DFT results

* In3Sn2 (space group P-3m1): HSE03 (remark: without LO-TO splitting) top zone-centre optical mode 120 cm⁻¹
* Zn2PN3 (space group Cmc21), +2% uniaxial strain along [100]: DFT-r2SCAN (remark: without LO-TO splitting) top zone-centre optical mode 976 cm⁻¹
* intermetallic HfPd5 (space group Cmmm), on the lattice of TiPd5: DFT-PBEsol (remark: without LO-TO splitting) top zone-centre optical mode 231 cm⁻¹
* In2Al2PSb3 (space group R3m), -1% biaxial strain in the (0001) plane: DFT-PBEsol (remark: without LO-TO splitting) top zone-centre optical mode 406 cm⁻¹